Calculated properties

| crystal | case | method | remark | result |
|---|---|---|---|---|
| wurtzite-structure ZnO with 4.17% of its cation sites occupied by Co | zero stress, single Zn₄₆Co₂O₄₈ SQS, lowest-energy unconstrained switching path found, 48 f.u. reversed | r2SCAN+rVV10 | - | volume per cation at the transition state 23.89 Å3; c/a ratio at the transition state 1.602 |
| polar Pca2₁ phase of ZrO₂ with 12.5 cat.% Al and compensating vacancies on 3.12% of O sites | (001) film, -2% biaxial strain, one Zr₂₈Al₄O₆₂ SQS | r2SCAN+rVV10 | the polar phase is strongly distorted | volume/cation 32.41 Å3; ⟨δ_polar⟩ of the anions from fluorite sites 0.172 Å; in-plane film stress, averaged over the two in-plane directions (tensile > 0) -8.5 GPa |